{"formula": "zinc monoselenide (ZnSe)", "sg": "F4̄3m", "case": "undissociated 60° dislocation, Burgers vector 1/2⟨110⟩, line along ⟨110⟩, glide plane (111), lowest core structure found, dipole array with cores 19 Å apart", "xc": "DFT (r2SCAN)", "remark": "not checked against measurements; the cell has little or no gap, so it may not be converged", "minimum bond angle at the Se core [deg]": 82, "θ_max at the Se core [deg]": 134}